{"formula": "NbTiBi3O9", "sg": "P21", "xc": "r2SCAN meta-GGA", "atomic volume [Å^3/atom]": 13.3}
{"formula": "Ga2Zn5", "sg": "Ibam", "xc": "r2SCAN meta-GGA", "atomic volume [Å^3/atom]": 15.9}
{"formula": "Ba4Ag2N", "sg": "I4/mmm", "xc": "r2SCAN meta-GGA", "atomic volume [Å^3/atom]": 36.6}
{"formula": "Au3Sn2Bi2", "sg": "C2/m", "xc": "r²SCAN+rVV10", "atomic volume [Å^3/atom]": 25.5}
{"formula": "V8C2N", "sg": "C2/m", "xc": "r2SCAN meta-GGA", "atomic volume [Å^3/atom]": 11.3}
{"formula": "In4K3Br8", "sg": "C2/m", "xc": "r²SCAN+rVV10", "atomic volume [Å^3/atom]": 36.9}
{"formula": "ZnRh2Zr3", "sg": "P4/mmm", "xc": "r2SCAN meta-GGA", "atomic volume [Å^3/atom]": 17.9}
{"formula": "Cu2Hf3Sc", "sg": "P4mm", "xc": "r2SCAN meta-GGA", "atomic volume [Å^3/atom]": 18.7}